Simulation summary

At the DFT-PBE level, TiPdAlAs (Pmn2_1) shows a unit-cell edge length a of 3.588 Å, a unit cell dimension b of 5.824 Å, a lattice constant c of 6.543 Å, a mass density of 6.223 g/cm^3, an avg. NN distance rNN of 2.550 Å and a smallest interatomic separation of 2.540 Å.

At the PBE+D3(BJ) level, a neutral S-on-Se antisite defect (site 1 of 2) in ordered GaSe0.5S0.5 (P3m1) (32-atom cell) shows a theoretical maximum bandgap in the neighbourhood of the Fermi energy of 1.126 eV and a theoretical HOMO-LUMO energy gap ΔEHL of 1.126 eV.

At the GFN1-xTB (tight binding) level, NaLiAg6I8 (F-43m) shows a direction-averaged hole mass mh (harmonic mean) of 0.727 m_0, a Hill shear modulus of 7.85 GPa, an E_Hill of 21.93 GPa, a highest Γ-point phonon frequency of the simulation cell of 324.3 cm^-1 and a ΔE_mix vs. P-43m LiAg3I4 and P-43m NaAg3I4 of 2.438 meV/atom.

At the HSE06@PBE level, a (10-10)-oriented surface of zincite (ZnO) (8.4 Å film) shows an electron affinity (EA) of 4.64 eV. In the lab, it shows an electron affinity of 4.6 eV (single crystal, (10-10) face, sputtered and annealed, extrapolated to time zero after annealing, ARUPS).

At the DFT-r2SCAN level, a (110)-oriented ordered Ge0.5Si0.5O2 surface (I4_1md) (6.5 Å film) (remark: doubtful: it includes the strain energy of another functional's geometry) shows a surface energy per unit area of 1.25 J m⁻².

According to DFT-PBE, a neutral F vacancy (site 2 of 4) in NaSb3F10 (P63) (28-atom cell) has a largest host-atom relaxation distance of 0.229 Å.

According to PET-OMat-S (machine-learned potential), Hf substituting for Zr (8-fold site) in Zr3TiO8 (I-42m) (1 in 12) has a substitution energy E_sub of -0.28 eV.

According to DFT-PBEsol, a (001)-oriented face-centered cubic Li surface (17.2 Å film) has a theoretical Eg of 0.00 eV. Experimentally, bulk Li (bcc, Im-3m) has a band gap of 0 eV (a metal, no gap).